Calculated properties

An O atom (of a hydroxyl; neighbours Ga at 1.93 Å (which has 4 O), Zn at 2.08 Å (5 O), In at 2.22 Å (6 O); H at 1.015 Å; 1.01 Å from the defect) at interstitial H (charge -1; as a hydroxyl; nearest metals Ga at 2.4 Å, Zn at 2.5 Å, In at 2.6 Å, In at 2.8 Å and In at 2.9 Å) in amorphous In-Ga-Zn oxide (In:Ga:Zn = 3:1:1) was studied in HSE06 on r2SCAN geometries (remark: such values missed their lab check; a learned potential made the glass; it may ionize in a larger cell; metals trap two of the electrons, and in HSE06 such forms are almost never as stable as charge +1; includes a lasting rearrangement of the glass), where its ¹⁷O quadrupolar coupling constant C_Q equals -3.43 MHz and its electric field gradient asymmetry parameter equals 0.56.
An O atom (bonded to 1 In and 3 Zn; 2.85 Å from the defect) at an O vacancy holding one H (charge -1; as H on metal; the missing O was bonded to 1 In and 3 Zn; nearest metals Zn at 1.9 Å, Zn at 2.1 Å, Zn at 2.1 Å, In at 2.2 Å and Zn at 3.1 Å) in indium zinc oxide (amorphous, 1 In per 3 Zn) was studied in r2SCAN (remark: such values missed their lab check; a learned potential made the glass; it may ionize in a larger cell; metals trap two of the electrons, and in HSE06 such forms are almost never as stable as charge +1), where its ¹⁷O quadrupolar coupling constant C_Q equals 2.54 MHz and its electric field gradient asymmetry parameter equals 0.19.